| Formula | Space group | Method | Result |
|---|---|---|---|
| L12 CrPt3 | Pm-3m | r2SCAN | Cr 3d projected DOS at the Fermi level (states/eV per Cr atom) 1.48; Pt 5d projected DOS at the Fermi level (states/eV per Pt atom) 1.09 |
| ZrCu2Al2 | I4/mmm | r2SCAN | Zr 4d projected DOS at the Fermi level (states/eV per Zr atom) 1.37; Cu 3d projected DOS at the Fermi level (states/eV per Cu atom) 0.14; Al 3p projected DOS at the Fermi level (states/eV per Al atom) 0.23 |
| Y4CoIn3 | P4/mmm | r2SCAN | Y 4d projected DOS at the Fermi level (states/eV per Y atom) 0.46; Co 3d projected DOS at the Fermi level (states/eV per Co atom) 0.13; In 5s projected DOS at the Fermi level (states/eV per In atom) 0.027; In 5p projected DOS at the Fermi level (states/eV per In atom) 0.21 |
| YSc2Fe | P21/m | r2SCAN | Y 4d projected DOS at the Fermi level (states/eV per Y atom) 0.70; Sc 3d projected DOS at the Fermi level (states/eV per Sc atom) 0.68; Fe 3d projected DOS at the Fermi level (states/eV per Fe atom) 0.42 |
| VPd4Al | P4/mmm | r2SCAN | V 3d projected DOS at the Fermi level (states/eV per V atom) 1.52; Pd 4d projected DOS at the Fermi level (states/eV per Pd atom) 0.35; Al 3p projected DOS at the Fermi level (states/eV per Al atom) 0.28 |
| NiRu3As8 | P2/m | r2SCAN | Ni 3d projected DOS at the Fermi level (states/eV per Ni atom) 0.67; Ru 4d projected DOS at the Fermi level (states/eV per Ru atom) 0.59; As 4s projected DOS at the Fermi level (states/eV per As atom) 0.044; As 4p projected DOS at the Fermi level (states/eV per As atom) 0.20 |
| Ba6Ir2Au | P-31m | r2SCAN | Ba 5d projected DOS at the Fermi level (states/eV per Ba atom) 0.48; Ir 5d projected DOS at the Fermi level (states/eV per Ir atom) 0.14; Au 5d projected DOS at the Fermi level (states/eV per Au atom) 0.015 |
| La2Co3IrAs4 | P-4m2 | r2SCAN | La 5d projected DOS at the Fermi level (states/eV per La atom) 0.45; La 4f projected DOS at the Fermi level (states/eV per La atom) 0.084; Co 3d projected DOS at the Fermi level (states/eV per Co atom) 0.64; Ir 5d projected DOS at the Fermi level (states/eV per Ir atom) 0.45; As 4s projected DOS at the Fermi level (states/eV per As atom) 0.020; As 4p projected DOS at the Fermi level (states/eV per As atom) 0.22 |
| Sc4CoGa3 | P4/mmm | r2SCAN | Sc 3d projected DOS at the Fermi level (states/eV per Sc atom) 0.44; Co 3d projected DOS at the Fermi level (states/eV per Co atom) 0.11; Ga 4s projected DOS at the Fermi level (states/eV per Ga atom) 0.028; Ga 4p projected DOS at the Fermi level (states/eV per Ga atom) 0.15 |
| TaAl | Cmmm | r2SCAN | Ta 5d projected DOS at the Fermi level (states/eV per Ta atom) 0.48; Al 3p projected DOS at the Fermi level (states/eV per Al atom) 0.087 |
| Ni4InSi | Pmc21 | r2SCAN | Ni 3d projected DOS at the Fermi level (states/eV per Ni atom) 0.35; In 5s projected DOS at the Fermi level (states/eV per In atom) 0.019; In 5p projected DOS at the Fermi level (states/eV per In atom) 0.20; Si 3p projected DOS at the Fermi level (states/eV per Si atom) 0.17 |
| Ba10Cu5O17 | P-1 | r2SCAN | Ba 5d projected DOS at the Fermi level (states/eV per Ba atom) 0.031; Cu 3d projected DOS at the Fermi level (states/eV per Cu atom) 0.54; O 2p projected DOS at the Fermi level (states/eV per O atom) 0.29 |
| Sr2PdGe2 | C2/m | r2SCAN | Sr 4d projected DOS at the Fermi level (states/eV per Sr atom) 0.35; Pd 4d projected DOS at the Fermi level (states/eV per Pd atom) 0.26; Ge 4s projected DOS at the Fermi level (states/eV per Ge atom) 0.017; Ge 4p projected DOS at the Fermi level (states/eV per Ge atom) 0.66 |
| CeRhSn | P-62m | r2SCAN | Ce 5d projected DOS at the Fermi level (states/eV per Ce atom) 0.43; Ce 4f projected DOS at the Fermi level (states/eV per Ce atom) 3.19; Rh 4d projected DOS at the Fermi level (states/eV per Rh atom) 0.26; Sn 5s projected DOS at the Fermi level (states/eV per Sn atom) 0.012; Sn 5p projected DOS at the Fermi level (states/eV per Sn atom) 0.29 |
| MgAg8Sn2 | C2/m | r2SCAN | Ag 4d projected DOS at the Fermi level (states/eV per Ag atom) 0.039; Sn 5s projected DOS at the Fermi level (states/eV per Sn atom) 0.089; Sn 5p projected DOS at the Fermi level (states/eV per Sn atom) 0.43 |
| Ca2NiIr | R3m | r2SCAN+rVV10 | Ca 3d projected DOS at the Fermi level (states/eV per Ca atom) 0.27; Ni 3d projected DOS at the Fermi level (states/eV per Ni atom) 1.40; Ir 5d projected DOS at the Fermi level (states/eV per Ir atom) 1.08 |
| zinc-blende GaBi | F-43m | r2SCAN+rVV10 | Ga 4s projected DOS at the Fermi level (states/eV per Ga atom) 0.009; Ga 4p projected DOS at the Fermi level (states/eV per Ga atom) 0.025; Bi 6s projected DOS at the Fermi level (states/eV per Bi atom) 0.005; Bi 6p projected DOS at the Fermi level (states/eV per Bi atom) 0.062 |
| Cs2HgBr | Cmcm | r2SCAN+rVV10 | Hg 5d projected DOS at the Fermi level (states/eV per Hg atom) 0.004; Br 4p projected DOS at the Fermi level (states/eV per Br atom) 0.016 |
| BaNiRuP2 | I-4m2 | r2SCAN | Ba 5d projected DOS at the Fermi level (states/eV per Ba atom) 0.58; Ni 3d projected DOS at the Fermi level (states/eV per Ni atom) 0.57; Ru 4d projected DOS at the Fermi level (states/eV per Ru atom) 0.86; P 3p projected DOS at the Fermi level (states/eV per P atom) 0.38 |
| ZrTa2Ru2 | Cmcm | r2SCAN | Zr 4d projected DOS at the Fermi level (states/eV per Zr atom) 0.35; Ta 5d projected DOS at the Fermi level (states/eV per Ta atom) 0.60; Ru 4d projected DOS at the Fermi level (states/eV per Ru atom) 0.56 |
| NiPtZn2 | Pmmn | r2SCAN | Ni 3d projected DOS at the Fermi level (states/eV per Ni atom) 0.56; Pt 5d projected DOS at the Fermi level (states/eV per Pt atom) 0.20; Zn 3d projected DOS at the Fermi level (states/eV per Zn atom) 0.009 |
| YNi2GeP | I4mm | r2SCAN | Y 4d projected DOS at the Fermi level (states/eV per Y atom) 0.43; Ni 3d projected DOS at the Fermi level (states/eV per Ni atom) 0.50; Ge 4s projected DOS at the Fermi level (states/eV per Ge atom) 0.033; Ge 4p projected DOS at the Fermi level (states/eV per Ge atom) 0.29; P 3p projected DOS at the Fermi level (states/eV per P atom) 0.17 |
| TiNiIr2 | P4/mmm | r2SCAN | Ti 3d projected DOS at the Fermi level (states/eV per Ti atom) 0.23; Ni 3d projected DOS at the Fermi level (states/eV per Ni atom) 0.51; Ir 5d projected DOS at the Fermi level (states/eV per Ir atom) 0.60 |
| TiNb2Ir | P42/mmc | r2SCAN | Ti 3d projected DOS at the Fermi level (states/eV per Ti atom) 0.57; Nb 4d projected DOS at the Fermi level (states/eV per Nb atom) 0.51; Ir 5d projected DOS at the Fermi level (states/eV per Ir atom) 0.28 |
| MgNi2In2 | Pmmn | r2SCAN | Ni 3d projected DOS at the Fermi level (states/eV per Ni atom) 0.60; In 5s projected DOS at the Fermi level (states/eV per In atom) 0.064; In 5p projected DOS at the Fermi level (states/eV per In atom) 0.45 |
| Y3Pd2AuIn3 | P-62m | r2SCAN | Y 4d projected DOS at the Fermi level (states/eV per Y atom) 0.82; Pd 4d projected DOS at the Fermi level (states/eV per Pd atom) 0.14; Au 5d projected DOS at the Fermi level (states/eV per Au atom) 0.067; In 5s projected DOS at the Fermi level (states/eV per In atom) 0.024; In 5p projected DOS at the Fermi level (states/eV per In atom) 0.57 |
| Ta4Mo3Fe | Pmmm | r2SCAN | Ta 5d projected DOS at the Fermi level (states/eV per Ta atom) 0.32; Mo 4d projected DOS at the Fermi level (states/eV per Mo atom) 0.55; Fe 3d projected DOS at the Fermi level (states/eV per Fe atom) 0.60 |
| MgTiPdAu | F-43m | r2SCAN | Ti 3d projected DOS at the Fermi level (states/eV per Ti atom) 1.96; Pd 4d projected DOS at the Fermi level (states/eV per Pd atom) 0.30; Au 5d projected DOS at the Fermi level (states/eV per Au atom) 0.15 |
| MnFe5Ge3 | P-31m | r2SCAN | Mn 3d projected DOS at the Fermi level (states/eV per Mn atom) 0.50; Fe 3d projected DOS at the Fermi level (states/eV per Fe atom) 0.77; Ge 4s projected DOS at the Fermi level (states/eV per Ge atom) 0.042; Ge 4p projected DOS at the Fermi level (states/eV per Ge atom) 0.18 |
| Eu2AsI | R-3m | r2SCAN+rVV10 | Eu 5d projected DOS at the Fermi level (states/eV per Eu atom) 0.042; Eu 4f projected DOS at the Fermi level (states/eV per Eu atom) 0.60; As 4s projected DOS at the Fermi level (states/eV per As atom) 0.00; As 4p projected DOS at the Fermi level (states/eV per As atom) 0.036; I 5p projected DOS at the Fermi level (states/eV per I atom) 0.013 |
| ordered Mg1.5Zn0.5Ag | Cmmm | r2SCAN | Ag 4d projected DOS at the Fermi level (states/eV per Ag atom) 0.024; Zn 3d projected DOS at the Fermi level (states/eV per Zn atom) 0.003 |
| CrNi5Rh2 | Pbam | r2SCAN | Cr 3d projected DOS at the Fermi level (states/eV per Cr atom) 1.11; Ni 3d projected DOS at the Fermi level (states/eV per Ni atom) 1.17; Rh 4d projected DOS at the Fermi level (states/eV per Rh atom) 0.86 |